Calculated properties

[r²SCAN] 4H-silicon carbide (P63mc, #186), substitutional oxygen on the carbon site neighboring substitutional phosphorus on the silicon site, 4H polytype, charge state +1, point group Cs: mean distance from O to 3 Si neighbours (for the defect's O) = 1.808 Å, mean distance from P to 3 C neighbours (for the defect's P) = 1.848 Å, net spin moment = 0 μB